At the RPA@PBEsol//r2SCAN+rVV10 level, the reaction O(surface) + 2 HF(g) → 2 F(surface) + H2O(g) on restructured a-HfO₂ with F after substituting 2 F for each of 5.0 O atoms per nm² (1.20 nm² cell) (remark: not checked against measurements; a rebuilt layer, which a real surface needn't reach; one patch of a glass that a learned potential made) shows an integral reaction energy at this coverage, averaged from zero coverage of -1.28 eV.
At the r2SCAN+rVV10 level, the reaction H(surface) + HF(g) → F(surface) + H2(g) on Si(111):H (one H per top Si atom) after 2.6 nm⁻² of the H is displaced by F (1.15 nm² cell) (remark: this method missed its lab check on metals) shows an integral reaction energy at this coverage, averaged from zero coverage of -1.02 eV and a coverage-averaged reaction energy, 0.9 nm⁻² → this coverage of -1.01 eV.
At the r2SCAN+rVV10 level, the reaction 1/2 F2(g) → F(surface) on copper (111) surface, bare before adsorption, with 6.1 × 10¹⁴ F atoms/cm² adsorbed (0.66 nm² cell) (remark: this method missed its lab check) shows an integral reaction energy at this coverage, averaged from zero coverage of -3.18 eV and a coverage-averaged reaction energy, 4.6 nm⁻² → this coverage of -3.20 eV.
According to r2SCAN+rVV10, the reaction HF(g) → F(surface) + 1/2 H2(g) on aluminum (111) surface, bare before adsorption, with 29.0 × 10¹⁴ F atoms/cm² adsorbed (0.83 nm² cell) (remark: this method missed its lab check; a rebuilt layer, which a real surface needn't reach) has an integral reaction energy at this coverage, averaged from zero coverage of -2.14 eV.